Crystal & Case & Method & Remark & Out-of-plane electric field in the film (negative if it opposes the polarization) [MV/cm] \\
\hline
a shorted capacitor of wurtzite Al0.86B0.14N (0001) between N-ended TiN(111) electrodes & 8 cation planes thick, ordered alloy with zigzag chains of the rarer cation, rock-salt TiN strained to fit the film, single domain & TASK on r²SCAN+rVV10 geometries & not checked against measurements; an electrode reconstructed; an interface reacted & 0.2 \\
short-circuited W(110)/HfO$_2$(001)/W(110) capacitor with a polar Pca2_1 film & 8 cation planes thick, bcc W strained to fit the film, abrupt single-domain model, polarization counted from cubic fluorite, with 1 O removed for each outermost cation at its top interface, polarized away from the top interface & r²SCAN+rVV10 & not checked against measurements & 3.7 \\